With PBEsol, we obtain for ScRhPdPb in #216 a D_calc of 11.04 g/cc and an electronic DOS g(E_F) of 0.63 per eV per atom.
Calculations on iron(III) antimonate (FeSbO₄) in #65 with r²SCAN yield a D_calc of 6.03 g/cc and an energy of cohesion of 4.69 eV per atom. In experiments on FeSbO4 (rutile, P42/mnm), the density is 6 g/cm³ (powder).
Calculations on Tl₂Hg₃S₄ in #15 with r²SCAN+rVV10 yield a D_calc of 8.26 g/cc, a decomposition energy ΔE_d (compound minus competing phases) of -10 meV/atom and an energy of cohesion of 2.45 eV per atom.
With rev-vdW-DF2, we obtain for ZrSiPo in #129 a D_calc of 7.61 g/cc, a decomposition energy ΔE_d (compound minus competing phases) of 0 meV/atom and an electronic DOS g(E_F) of 0.28 per eV per atom.
With r²SCAN, we obtain for InSnTe₂ in #141 a D_calc of 6.50 g/cc, an energy of cohesion of 2.86 eV per atom and an electronic DOS g(E_F) of 0.40 per eV per atom.
With r²SCAN, we obtain for sodium tantalum oxide (NaTaO₃) in #161 a D_calc of 7.07 g/cc, a decomposition energy ΔE_d (compound minus competing phases) of -54 meV/atom and an energy of cohesion of 6.41 eV per atom. Experimentally, NaTaO3 (Pnma) has a density of 7.127 g/cm³ (single crystal).
With r²SCAN, we obtain for La3BN3F3 in P63/m a D_calc of 5.83 g/cc, a decomposition energy ΔE_d (compound minus competing phases) of 1 meV/atom and an energy of cohesion of 6.29 eV per atom.
With r²SCAN, we obtain for MgSb2O4 in P21/c a D_calc of 4.75 g/cc, a decomposition energy ΔE_d (compound minus competing phases) of 114 meV/atom and an energy of cohesion of 4.39 eV per atom. Experimentally, MgSb2O4 (P42/mbc) has a density of 5.09 g/cm³.
With r²SCAN, we obtain for CaBAsO₅ in #144 a D_calc of 3.72 g/cc, a decomposition energy ΔE_d (compound minus competing phases) of 6 meV/atom and an energy of cohesion of 5.54 eV per atom. In the lab, CaBAsO5 (hexagonal) shows a density of 3.7 g/cm³.
With r²SCAN, we obtain for SrGaAl in P63/mmc a D_calc of 3.82 g/cc, a decomposition energy ΔE_d (compound minus competing phases) of -6 meV/atom, an energy of cohesion of 3.20 eV per atom and an electronic DOS g(E_F) of 0.43 per eV per atom.
With r²SCAN, we obtain for Li₂MgIn₂ in #166 a D_calc of 4.49 g/cc, a decomposition energy ΔE_d (compound minus competing phases) of 51 meV/atom, an energy of cohesion of 2.19 eV per atom and an electronic DOS g(E_F) of 0.22 per eV per atom.
Calculations on YCu₂Be₂Al in #65 with PBEsol yield a D_calc of 5.29 g/cc and an electronic DOS g(E_F) of 0.42 per eV per atom.
Calculations on Sc₂Mg in #139 with PBEsol yield a D_calc of 2.71 g/cc and an electronic DOS g(E_F) of 1.18 per eV per atom.
With r²SCAN+rVV10, we obtain for Sn₂SiSF₆ in #1 a D_calc of 4.08 g/cc, a decomposition energy ΔE_d (compound minus competing phases) of 89 meV/atom and an energy of cohesion of 4.50 eV per atom.
Calculations on AcBi₂O₄Br in #123 with r²SCAN yield a D_calc of 8.50 g/cc and an energy of cohesion of 4.68 eV per atom.
With r²SCAN, we obtain for Ti₂NbIn in #123 a D_calc of 6.96 g/cc, an energy of cohesion of 4.71 eV per atom and an electronic DOS g(E_F) of 1.009 per eV per atom.
With r²SCAN+rVV10, we obtain for BaAl2Te4 in I422 a D_calc of 4.74 g/cc, a decomposition energy ΔE_d (compound minus competing phases) of 9 meV/atom and an energy of cohesion of 3.87 eV per atom.
Calculations on InSn₂Br₅ in #140 with r²SCAN yield a D_calc of 4.85 g/cc, a decomposition energy ΔE_d (compound minus competing phases) of 8 meV/atom and an energy of cohesion of 2.76 eV per atom.
Calculations on Cs₃PdClF₄ in #44 with r²SCAN+rVV10 yield a D_calc of 3.92 g/cc and an energy of cohesion of 3.62 eV per atom.
With r²SCAN+U, we obtain for Mg3MoO6 in R3 a D_calc of 4.20 g/cc.
With r²SCAN, we obtain for silver tantalate (AgTaO₃) in #216 a D_calc of 7.92 g/cc, a decomposition energy ΔE_d (compound minus competing phases) of 50 meV/atom and an energy of cohesion of 6.05 eV per atom. Experiment gives AgTaO3 (perovskite type) a density of 9.244 g/cm³ (X-ray cell volume).
Calculations on C2S (Ca₂SiO₄) in #19 (no spin) with r²SCAN yield a D_calc of 3.26 g/cc and an energy of cohesion of 6.18 eV per atom. As measured, Ca2SiO4 (orthorhombic) has a density of 2.97 g/cm³ (second of two orthorhombic forms listed).
Calculations on CeRu₃Si₂ in #191 with r²SCAN yield a D_calc of 8.50 g/cc, a decomposition energy ΔE_d (compound minus competing phases) of 94 meV/atom, an energy of cohesion of 6.06 eV per atom and an electronic DOS g(E_F) of 0.73 per eV per atom.
With r²SCAN+rVV10, we obtain for KAg₂P in #139 a D_calc of 4.51 g/cc, a decomposition energy ΔE_d (compound minus competing phases) of 91 meV/atom and an energy of cohesion of 2.91 eV per atom.
With r²SCAN+rVV10, we obtain for BeTi₃N₄ in #160 a D_calc of 4.74 g/cc, an energy of cohesion of 6.47 eV per atom and an electronic DOS g(E_F) of 0.27 per eV per atom.
Calculations on AgNbS₂ in #194 with r²SCAN+rVV10 yield a D_calc of 6.31 g/cc, a decomposition energy ΔE_d (compound minus competing phases) of 71 meV/atom and an energy of cohesion of 4.90 eV per atom.
Calculations on lead diiodide (PbI₂) in #62 with r²SCAN+rVV10 yield a D_calc of 5.90 g/cc, a decomposition energy ΔE_d (compound minus competing phases) of 20 meV/atom and an energy of cohesion of 2.72 eV per atom. As measured, PbI2 (P-3m1) has a density of 6.16 g/cm³ (specific gravity) and a cohesive energy of 140.5 kcal/mol (298 K).
With r²SCAN+rVV10, we obtain for Tl2PdSe2 in Immm a D_calc of 8.66 g/cc, a decomposition energy ΔE_d (compound minus competing phases) of 17 meV/atom, an energy of cohesion of 3.33 eV per atom and an electronic DOS g(E_F) of 0.11 per eV per atom.
With r²SCAN, we obtain for Sr2CuCoO5 in I4mm a D_calc of 5.50 g/cc, a decomposition energy ΔE_d (compound minus competing phases) of 148 meV/atom, an energy of cohesion of 4.78 eV per atom and an electronic DOS g(E_F) of 0.15 per eV per atom.
With r²SCAN, we obtain for GdIrH₆ in #216 a D_calc of 7.13 g/cc, a decomposition energy ΔE_d (compound minus competing phases) of -139 meV/atom and an energy of cohesion of 3.71 eV per atom.
With r²SCAN, we obtain for lithium metaborate (LiBO₂) in #33 a D_calc of 2.88 g/cc, a decomposition energy ΔE_d (compound minus competing phases) of -27 meV/atom and an energy of cohesion of 5.93 eV per atom. Measurements on LiBO2 (phase not stated) find a density of 2.18 g/cm³ (298 K, monoclinic).
Calculations on CeIrSi₂ in #63 with r²SCAN yield a D_calc of 8.70 g/cc, an energy of cohesion of 6.11 eV per atom and an electronic DOS g(E_F) of 0.901 per eV per atom.